First-principles data

According to DD-RSH-CAM, Si at the O position in Cu₂O [Pn-3m] (remark: this charge state isn't settled) has a distance between Si and its nearest neighbor Cu in the +1 charge state of 2.22 Å, a Si displacement from the ideal lattice site, charge state +1 of 1.13 Å, a distance between Si and its nearest neighbor Cu in the -1 charge state of 2.19 Å, a Si displacement from the ideal lattice site, charge state -1 of 0.55 Å, a distance between Si and its nearest neighbor Cu in the -2 charge state of 2.21 Å and a Si displacement from the ideal lattice site, charge state -2 of 0.34 Å.